Computed values

formula  case  functional  remark  result
(0001) surface of ruthenium with every fcc hollow occupied by one hydrogen atom  surface Ru atom (bonded to 3 H and 9 Ru, and to C of the adsorbate; level with the adsorbate-free surface's top heavy atom) beside reacted C2H2 (turned into C2H3 (with H from the slab, on Ru)), adsorption density 0.99 nm⁻²  r2SCAN ΔSCF on r2SCAN+rVV10 geometries  other products may be lower  core-level Ru 3d5/2 binding energy (from the Fermi level, calibrated to one measured line) 279.89 eV; core-level Ru 3d5/2 binding-energy shift (relative to the substrate's own line) -0.10 eV; initial-state part of the Ru 3d5/2 shift (relative to the substrate's own line) -0.01 eV; final-state (screening) part of the Ru 3d5/2 shift (relative to the substrate's own line) -0.09 eV
clean RuAl(110)  surface Ru atom (bonded to 6 Al and 4 Ru, and to N of the adsorbate; 0.1 Å above the adsorbate-free surface's top heavy atom) beside intact adsorbed pyridine, adsorption density 1.00 nm⁻²  r2SCAN ΔSCF on r2SCAN+rVV10 geometries  its lab check passed, but had no case like this; its calibration, in a metal, may not carry over  core-level Ru 3d5/2 binding energy (from the Fermi level, calibrated to one measured line) 278.89 eV
clean AlN(10-10)  Ru atom (bonded to 5 C, and to 2 N and 2 Al of the surface) of intact adsorbed RuCp2, adsorption density 1.08 nm⁻²  HSE06 ΔSCF on r2SCAN+rVV10 geometries  its lab check passed, but had no case like this; partly dissociated, with a bond stretched by over 18%; its calibration, in a metal, may not carry over; less sure for a transition metal in a compound  core-level Ru 3d5/2 binding energy (from the vacuum level of the adsorbate-free surface, calibrated to one measured line) 286.30 eV